First-principles data

compound & space group & theory & remark & net magnetic moment μ [μB per atom] \\
\hline
CaO₆V₄ & C2/c & r2SCAN+U & - & 0.00 \\
GdO₈RbW₂ & C2/c & r2SCAN+U & the magnetic order is undecided & 0.00 \\
NiRuF6 & R-3 & r2SCAN & - & 0.00 \\
Rh2CoAl & Fm-3m & r2SCAN & - & 0.75 \\
silver zinc tin sulfide & I4̄2m & r2SCAN+rVV10 & - & 0.00 \\
MgRuSn₂ & P4₂/mnm & r2SCAN & - & 0.00 \\
ClN₂Rb₂ & C2/m & vdW-DF3-opt2 & the magnetic order is undecided & 0.00 \\
HN₂Zr₆ & Pnnm & r2SCAN & - & 0.00 \\
I₂SeTh₂ & R3̄m & rev-vdW-DF2 & - & 0.00 \\
Ag3NSeO3 & R3c & r2SCAN+rVV10 & - & 0.00 \\
fcc B₆Fe₂₃ & - & r2SCAN & - & 1.98 \\
BeCu₂SnTe₄ & I4̄ & r2SCAN & - & 0.00 \\